crystal, space group, case, theory, remark, binding energy of interstitial bromine to the vacancy excluding ZPE (positive for attraction) [eV], "vacancy trap binding energy for the bromine interstitial (attraction positive, r2SCAN ZPVE included) [eV]"
cubic palladium (Pd), Fm-3m, "Br–vacancy complex, Br next to 12 Pd", r2SCAN+rVV10 on rescaled r2SCAN geometries, "not checked against measurements; run without spin, though r2SCAN would give the crystal moments; the small cell strains the interstitial, raising its energy", 4.25, 4.28
cubic rhodium aluminide (RhAl), Pm-3m, "Br bound to the Rh vacancy, Br next to 8 Al and 6 Rh", r2SCAN+rVV10 on rescaled r2SCAN geometries, "not checked against measurements; the small cell strains the interstitial, raising its energy", 5.43, 5.45